Computed values

[r2SCAN] Ca2CoCuN (space group P4/mmm, no. 123): unscreened plasma energy of free electrons = 3.43 eV, least unscreened plasma energy over polarisations = 3.26 eV, lowest plasmon = 7.44 eV, plasmonic quality −ε1/ε2 at 633 nm = 0.07, sunlight absorbed by an opaque piece = 50 %, daylight through a 10 nm film = 37 %
[r2SCAN] CaLa2Ag2Al7 (space group R-3m, no. 166): unscreened plasma energy of free electrons = 4.07 eV, least unscreened plasma energy over polarisations = 3.58 eV, lowest plasmon = 12.80 eV, plasmonic quality −ε1/ε2 at 633 nm = 0.15, sunlight absorbed by an opaque piece = 37 %, daylight through a 10 nm film = 16 %
[r2SCAN] Ba3Au4Si4 (space group C2/m, no. 12): unscreened plasma energy of free electrons = 3.30 eV, least unscreened plasma energy over polarisations = 2.85 eV, lowest plasmon = 11.51 eV, plasmonic quality −ε1/ε2 at 633 nm = 0.30, sunlight absorbed by an opaque piece = 46 %, daylight through a 10 nm film = 41 %
[r2SCAN] ScSn (space group I41/amd): unscreened plasma energy of free electrons = 3.11 eV, least unscreened plasma energy over polarisations = 2.77 eV, lowest plasmon = 14.69 eV, sunlight absorbed by an opaque piece = 46 %, daylight through a 10 nm film = 18 %, width of hyperbolic range = 0.00 eV